Simulation summary

Calculations on a two-dimensional (2D) nanosheet of In4AlGa3Se4Te4 with PET-OMAD-S (machine-learned potential) (remark: doubtful: the cell and its end members may not have kept one structure) yield an alloy formation energy referenced to the corresponding InGaSeTe and InAlSeTe sheets of -1.771 meV atom⁻¹.